Formula	Symmetry	System	Theory	Work function [eV]
V5Si	Cmmm	(001) surface, ending in 3 V over V2Si	r2SCAN	4.28
Co2TaGa	Fm-3m	(111) surface, Co termination above Ta	r2SCAN	4.31
Sr2Cr3As2O2	I4/mmm	(114) surface, half a layer of Cr termination above SrAs	r2SCAN	3.55
CsCl-type ScRh	-	(100) surface, Sc termination above Rh	r2SCAN	3.57
Au2PdIn	P4/mmm	(111) surface, Au2PdIn termination above Au2PdIn	r2SCAN	4.74
Ba3LaIr2O9	C2/c	(021) surface, BaO termination above BaO and Ba2O6	r2SCAN	3.07
tetragonal Mo2B	I4/mcm	(110) surface, ending in 2 Mo over Mo	r2SCAN	4.72
Ca4InGe4	C2/c	(001) surface, ending in In over Ca	r2SCAN	2.94
ErAl2 (erbium dialuminide)	Fd-3m	(100) surface, 2 Al termination above Er	r2SCAN	4.20
Sc5SiS4	I4/m	(100) surface, ScS termination above ScS, ScS and ScSi	r2SCAN	2.64
Ta2NiS5 (tantalum nickel sulfide)	Cmcm	(041) surface, S (out of 3 S) termination above S (out of TaS), half a layer of Ta, Ni, S, Ta (out of TaS), 3 S, 2 S (out of 3 S) and TaS	r²SCAN+rVV10	5.50
LaRhAs	I41md	(112) surface, ending in As over La	r2SCAN	3.81